With DFT (PBEsol), we obtain for a substitutional vanadium impurity at the Si site in β-silicon nitride in P63/m, No. 176 (q = -1, 2 unpaired spins) (remark: its small supercell probably lowers the symmetry) a distance from V to N (the nearest N) of 1.86 Å, a stretching force constant between V and N (the nearest N) of 16.6 eV/Å², a distance from V to N (the 2nd to 3rd nearest N) of 1.92 Å, a stretching force constant between V and N (the 2nd to 3rd nearest N) of 13.1 eV/Å², a distance from V to N (the 4th nearest N) of 1.95 Å and a stretching force constant between V and N (the 4th nearest N) of 10.5 eV/Å².